Simulation summary

HSE06 hybrid DFT gives SrFI in P4/nmm (at the lattice parameters of BaFI) a calculated direct band gap of 5.102 eV.
GLLB-SC gives zinc blende gallium nitride (+1.5% shear deformation between [110] and [001]) a calculated direct band gap of 2.930 eV. Experimentally, unstrained GaN (zincblende, F-43m) has a band gap of 3.3 eV (0 K, direct).
HSE06 hybrid DFT gives Ca3Sn2PbSe6 (calcium tin lead selenide) in C2/m a calculated direct band gap of 0.279 eV.
M06-HF predicts that KNaMg2As2 in P4mm has a calculated direct band gap of 5.542 eV.
rev-vdW-DF2 predicts that HfSnS2Se2 in P-3m1 (remark: doubtful: the gap is so narrow that the bands may be crossed or inverted) has a calculated direct band gap of 0.911 eV.
vdW-DF3-opt2 predicts that GaAl2Sb3 (gallium aluminum antimonide) in Pmn21 has a calculated direct band gap of 0.751 eV.
DFT-LDA gives the Li-Ta-Pt-Hg compound LiTaPtHg in F-43m a calculated direct band gap of 1.242 eV.
r2SCAN meta-GGA gives Cs4AuHCl2 in P2/m (+1.5% strain along the [010] axis, no transverse cell relaxation) a calculated direct band gap of 2.777 eV.